(101)-oriented alpha-cristobalite SiO2 with 4.9 Q3 Si-OH surface sites per nm², band of the C-H stretch of CH bonded to two C and O (2 modes per cell) at the reacting site after the step O-SiMe3* + [AlMe2(OiPr)]2 → O-Al2Me3(OiPr)2* + SiMe4 (earlier: SiMe3(NMe2) binds at O-H and loses NMe2 as HNMe2), lateral cell size 1.6 nm² by rev-vdW-DF2 (remark: the product may have lower forms) → avg. bond length (stretching bonds) 1.106 Å